rev-vdW-DF2 predicts that Sc_Ru^0 in hexagonal intermetallic ScRuGa (space group #189) (27-atom supercell, referenced to the pure elements) (remark: doubtful: it includes the strain energy of another functional's geometry) has a defect formation energy of 0.83 eV.

HSE predicts that the (010) surface of monoclinic Rb4IrO4 (rubidium iridium oxide) (space group #12) (12.9 Å thin film) (remark: doubtful: two programs disagree under PBEsol) has a maximum site-projected spin moment of 1.416 μ_B.

PET-MAD-S 1.6 (machine-learned potential) predicts that the (110) surface of tetragonal intermetallic TiAuAl (space group #107) (8.3 Å thin film) has a surface energy γ of 1.51 J/m².

r²SCAN predicts that V_Au^0 in tetragonal CaAuCuGe2 (calcium gold copper germanide) (space group #119) (calculated in a cell of 25 atoms) has an average DOS within approximately ±0.4 eV of the Fermi level of 0.360 states/eV per atom.

PET-OMAD-S (machine-learned potential) predicts that monoclinic Sr8Te3Se3 (space group #12) has a Voigt–Reuss–Hill shear modulus of 16.81 GPa, a Hill Young's modulus EH of 41.60 GPa, a max. Γ phonon freq. (computed cell) of 162.5 cm⁻¹, an excess enthalpy over a mechanical mixture of R-3m Sr4Te3 and R-3m Sr4Se3 of 17.55 meV per atom, a νH of 0.237 and a longitudinal acoustic velocity (polycrystalline average) of 3.385 km/s.

HISS predicts that Mo substituting for W in V6WGe (space group Pm-3) (1 in 4) has an average DOS within approximately ±0.4 eV of the Fermi level of 0.529 states/eV per atom.

GGA-PBEsol gives CoNiSn4 (space group R-3m) a ΔEf of -0.19 eV per atom.

GAM gives the (100) surface of tetragonal Sr5Se4Te (space group #87) (14.9 Å thin film) (remark: doubtful: it includes the strain energy of another functional's geometry) a surface energy γ of 0.44 J/m².

MS-PBEl gives tetragonal Nb5TaGe4 (niobium tantalum germanide) (space group #83) (remark: doubtful: it includes the strain energy of another functional's geometry) a ΔEf of -0.49 eV per atom.

HSE gives Pt_Pd in orthorhombic Cs2PdS2 (cesium palladium sulfide) (space group #36) (doped with 16.7% platinum) a calculated width of the largest electronic gap close to EF of 2.155 eV and a calculated E_LUMO − E_HOMO of 2.155 eV.

TPSS gives Cd_Tl in orthorhombic TlO4Br (space group #62) (sublattice concentration 1/4) (remark: doubtful) a total spin moment per cell of 0.333 μ_B and a maximum site-projected spin moment of 0.061 μ_B.

r²SCAN gives Lu2S3O (space group Cm) (remark: doubtful) a conduction-band effective mass of 0.77 m0.

r²SCAN predicts that Au substituting for Pd in PdPtNi2Ge2 (space group P4mm) (1 in 4) has a substitutional energy of 1.50 eV.

GGA-PBEsol predicts that rhombohedral intermetallic Sc4Ir2Rh (space group #166) (remark: without LO-TO splitting) has a highest phonon wavenumber at q = 0 (without LO–TO splitting) of 276 cm⁻¹.

r²SCAN gives S substituting for O in Sc3InO (space group R-3m) (1 in 7) a lattice parameter along the a axis of 6.341 Å, a c-axis lattice parameter of 7.770 Å, a mean dopant-site bond length (CN = 6) of 2.389 Å and a volume change per atom of 3.481 %.

HSE predicts that P_S in orthorhombic Cd4SSe2Te (space group #38) (sublattice concentration 1/4) has a calculated width of the largest electronic gap close to EF of 1.161 eV and a calculated E_LUMO − E_HOMO of 0.000 eV.

MS2 predicts that Sn_Al (site 1 of 3) in tetragonal intermetallic Co4CuAl5 (space group #123) (doped with 20% tin) has an average DOS within approximately ±0.4 eV of the Fermi level of 0.429 states/eV per atom.

Stillinger-Weber (force field) predicts that rhombohedral Cd3ZnS3Te (space group #160) has a Voigt–Reuss–Hill shear modulus of 34.01 GPa, a Hill Young's modulus EH of 86.16 GPa, an elastic stiffness c11 of 109.6 GPa, an elastic stiffness c12 of 41.26 GPa, an elastic stiffness c13 of 34.80 GPa and an elastic stiffness c33 of 113.2 GPa.

HSE predicts that the (001) surface of monoclinic intermetallic Ta10W (space group #12) (12.3 Å thin film) has a calculated bandgap of 0.00 eV.

HSE gives a neutral Te interstitial in Sc5Te2 (space group Cmcm) (28-atom cell, Sc-rich) (remark: doubtful: it includes the strain energy of another functional's geometry) a defect formation energy of 4.57 eV.

r²SCAN gives S_N (site 1 of 5) in trigonal Ta3Nb4C2N5 (space group #156) (doped with 6.67% sulfur) a lattice parameter along the a axis of 2.993 Å, a c-axis lattice parameter of 20.25 Å, a mean dopant-site bond length (CN = 6) of 2.367 Å and a volume change per atom of 2.027 %.

MVS predicts that a sheet of trigonal Li2ThBr6 (lithium thorium bromide) (space group #162) (2-layer-thick film) has an ionisation energy of 8.14 eV.

GGA-PBEsol predicts that In_Ge in hexagonal LaAuGe (lanthanum gold germanide) (space group #187) (sublattice concentration 1/12) has an average DOS within approximately ±0.4 eV of the Fermi level of 0.626 states/eV per atom.

r²SCAN predicts that the (101) surface of tetragonal intermetallic Zr4AuGa (space group #124) (8.4 Å thin film) has an average DOS within approximately ±0.2 eV of the Fermi level of 0.988 states/eV per atom.